DFT results

single interstitial K atom in a-Si2N2O, q = +1, EF = Eg/2 above the VBM, average of the lowest-energy sites of all cells
functional: r²SCAN+rVV10 on r²SCAN geometries
remark: not checked against measurements; a learned potential made the glass; the guest binds to a flaw of the glass in some cells; the glass settled further in some cells
solution energy with bulk potassium as the reference state: -1.67 eV
solution energy referenced to the isolated K atom: -2.58 eV

a-SiO2 (normal density, bond-switching model), one He atom, most stable location in one simulation box, center-to-nearest-atom distance in undisturbed glass: 3.21 Å, shortest contact: He···O 3.21 Å
functional: r²SCAN+rVV10
remark: not checked against measurements; the glass is a bond-switching model
solution energy (relative to the free gas, negative if bound): -0.04 eV
zero-point correction to the dissolution energy: 0.01 eV